Compound & Symmetry & System & Functional & Cell volume per atom [Å^3/atom] \\
\hline
CaNiO₂ & P4/mmm, #123 & at 4 GPa & SevenNet-0 (machine-learned potential) & 11.8 \\